Computed values

| Crystal | Symmetry | Functional | Calculated band gap E_g [eV] |
|---|---|---|---|
| orthorhombic Zn2PBr | Pna21 | DD-r2SCANH with spin-orbit coupling | 3.40 |